Compound, Space group, System, Functional, Calculated widest gap near the Fermi level [eV], Calculated gap between filled and empty levels [eV], measured
BaF₅Y, No. 15, "hydrogen on the fluorine site (H(F)) (2-fold site), 1 of 20 replaced", HSE, 6.685, 6.685, -
PbS₂Sn, No. 160, "nitrogen on the sulfur site (N(S)) (6-fold site), 1 of 14 replaced", HSE, 0.504, 0.000, undoped PbS2Sn (Pnma): optical gap = 1.05 eV